Cu in Fm-3m, cleavage through a sheet of Al on Cu sites in the (100) plane, 3.92 Al per nm² or 1 per 4 primitive cells of the plane, neutral cell, cut between atomic planes 1.79 Å apart / r²SCAN (remark: this method missed its lab check) / segregation energy per Al atom from the bulk to the relaxed fracture surface (negative for an embrittler) -0.09 eV / change in relaxed work of separation ΔW_sep/W_sep,0 relative to the pure crystal -1.7 %